Calculated properties

PBE0-D3(BJ) predicts that the gas-phase reaction SnMe4 + HF → SnMe3F + CH4 (remark: not checked against measurements) has a ΔH(298 K) of reaction of -95.7 kJ mol⁻¹ and an entropy of reaction at 298 K and 1 bar of 8 J/(mol K). DFT-r2SCAN predicts that a Zn atom (bonded to 4 O; 3.21 Å from the defect) at an O vacancy holding two H (charge +2; as one H on metal and a hydroxyl; the missing O was bonded to 3 In and 1 Zn; nearest metals Zn at 1.9 Å, In at 2.0 Å, In at 2.3 Å, In at 2.9 Å and Zn at 3.7 Å) in amorphous In-Ga-Zn oxide (In:Ga:Zn = 1:1:2) (remark: such values missed their lab check; a learned potential made the glass; the sign means little, as η is near 1) has a C_Q(⁶⁷Zn) of 11.1 MHz and a quadrupolar asymmetry of 0.97. HSE06 band edges on the r²SCAN+rVV10 line-up predicts that a tetragonal P4mm PbTiO<sub>3</sub>(001) slab between two Ir-terminated IrAl(001) contacts held at the same potential (16 cation planes thick, ending in TiO2 below and PbO above, CsCl-type IrAl strained to fit the film, abrupt single-domain model, polarized toward the top interface) (remark: this method missed its lab check; the electrode is strained by up to 8.3%) has an n-type Schottky barrier with polarisation pointing away from the interface of 1.25 eV, an electron Schottky barrier height with polarization pointing toward the interface of 1.23 eV, a hole barrier Φ<sub>h</sub> at the interface with negative bound polarization charge of 1.69 eV and an E<sub>F</sub> − E<sub>V</sub> at the interface that the polarisation points towards of 1.71 eV. DFT-HSE06 gives the F<sub>i</sub> defect in alpha-quartz SiO<sub>2</sub> (P3<sub>2</sub>21, trigonal) (spin-1/2 center with charge 0 and roughly C1 symmetry) a net spin magnetization summed over all F sites of 0.00 electrons, a net spin magnetization summed over all O sites of 1.00 electrons and a net spin magnetization summed over all Si sites of -0.01 electrons. rev-vdW-DF2 with spin-orbit coupling predicts that a 3-layer stack of WSi2N4 in AbBcBbA CaAbAaC AbBcBbA stacking (sites lettered from the bottom, anions in capitals) (remark: not checked against measurements) has a mean electrostatic potential at the atomic positions in layer 2 referenced to that in layer 1 (bottom layer counted first) of -132.0 mV and a mean electrostatic potential at the atomic positions in layer 3 referenced to that in layer 2 (bottom layer counted first) of 132.0 mV. PBEsol on rescaled r²SCAN geometries predicts that H trapped at a vacancy of Zr in cubic ZrC (Fm-3m, cubic) (remark: not checked against measurements; the lone vacancy reconstructs, with host C displaced off the lattice sites) has a common logarithm of the vacancy content per matrix atom that puts half of the H in H–vacancy complexes at 100 °C of -24.0, a common logarithm of the vacancy content per matrix atom that puts half of the H in H–vacancy complexes at 400 °C of -13.4 and a common logarithm of the vacancy content per matrix atom that puts half of the H in H–vacancy complexes at 800 °C of -8.5. HSE06 on r²SCAN+rVV10 geometries gives monoclinic (P21/c) Hf0.5Zr0.5O2 (clamped to the polar phase's (101) plane at +2% biaxial strain, in its own lowest orientation, one quasi-random Hf16Zr16O64 cell) (remark: not checked against measurements) a theoretical energy band gap of 5.77 eV. ωB97M-V//r²SCAN+rVV10 predicts that tetrakis(dimethylamido)hafnium adsorbed on a full inhibitor layer of trimethoxy(propyl)silane (bound by Si(nPr)(OMe)3 + H* → SiC5H13O2* + CH4O; 2.3 per nm²), less one molecule per cell, on hydroxylated m-ZrO<sub>2</sub>(-111) slab carrying 4.5 bridging OH per nm² (A = 1.33 nm² per cell) (remark: not checked against measurements) has a molecular adsorption energy (negative if bound) of -2.82 eV. DFT-HSE06 predicts that an adatom of H on free-standing monolayer MoS2 (2H) under 2% biaxial compression (remark: such sites, shapes and spins missed their lab check) has a z(H) − z(outer atomic plane), charge state q = 0 of 1.11 Å, a Bader charge of the H atom in charge state 0 of 0.03 e, a total spin moment, charge state -1 of 0.0 μB, a shortest H–S bond length, charge state -1 of 1.41 Å, a z(H) − z(outer atomic plane), charge state q = -1 of 1.12 Å and a Bader charge of the H atom in charge state -1 of -0.05 e. HSE06 on r²SCAN geometries gives slip by 1/2[1-10] on (111) in cubic GaAs (F-43m, cubic) (glide set) (remark: not checked against measurements) an unstable stacking energy, atoms relaxed laterally as well as along the fault normal of 1341 mJ/m². RPBE-D3//r²SCAN+rVV10 predicts that hexafluoroacetylacetone (enol) adsorbed on fluorinated wurtzite ZnO(10-10), with 11.9 F per nm² (coverage 0.75 per nm², reacted: split into C5HO2F6 (on Zn) and H (on O), 1 O-H bond opened) (remark: not checked against measurements; the surface is metastable, as it has a lower form; other products may be lower) has a reactive chemisorption energy, gas-phase reference (negative = exothermic) of -0.44 eV. DFT-PBEsol gives the Li<sub>W</sub> defect in bcc W (remark: this method missed its lab check) a formation energy relative to the unstrained crystal at -1.5% hydrostatic volume strain of -98 meV, a formation energy relative to the unstrained crystal at +1.5% hydrostatic volume strain of 82 meV, a change in defect formation energy at -2% biaxial strain in the (110) plane of -195 meV, a change in defect formation energy at +2% biaxial strain in the (110) plane of 86 meV, a change in defect formation energy at -1% strain under uniaxial stress along [100] of -34 meV and a change in defect formation energy at +1% strain under uniaxial stress along [100] of 20 meV.